Q: What does PET-OMat-S+D3(BJ) (machine-learned potential) give for SnGeSSe3 in P3m1?
A: The ΔEf is -0.28 eV per atom.

Q: What does MS-B86bl give for CdHg2S3 in Imm2 (remark: doubtful: it includes the strain energy of another functional's geometry)?
A: The ΔEf is -0.23 eV per atom.

Q: What does rev-vdW-DF2 give for Ti2NbSi6 in C222 (remark: doubtful: it includes the strain energy of another functional's geometry)?
A: The ΔEf is -0.50 eV per atom.

Q: What does r²SCAN give for MgGa2S2Te2 in P1?
A: The ΔEf is -0.81 eV per atom.

Q: What does rSCAN give for TiVO4 in I41md (remark: doubtful: it includes the strain energy of another functional's geometry)?
A: The ΔEf is -3.01 eV per atom.

Task: estimate the optB86b-vdW result for Th2Al2C3 in Pnnm (remark: doubtful: it includes the strain energy of another functional's geometry).
Answer: ΔEf -0.45 eV per atom

Q: What does HSE06 give for In2GaP2Sb in Cm?
A: The ΔEf is -0.28 eV per atom.

Task: estimate the HSE06 result for InP in P42/mnm.
Answer: ΔEf -0.27 eV per atom
As measured, InP (cubic, F-43m) has a formation enthalpy of -85 kJ/mol, or -0.44 eV/atom.

Task: estimate the PBEsol result for a nanosheet of Ta2W2O11 in R-3m (1L) (remark: doubtful: it includes the strain energy of another functional's geometry).
Answer: ΔEf -2.52 eV per atom

Q: What does PET-OMAD-S (machine-learned potential) give for Ta8Ir in I4/mmm?
A: The ΔEf is -0.18 eV per atom.

Task: estimate the HSE06 result for Nb6InS8 in P3.
Answer: ΔEf -1.22 eV per atom

Task: estimate the r²SCAN result for TiTaMn in I4mm.
Answer: ΔEf -0.07 eV per atom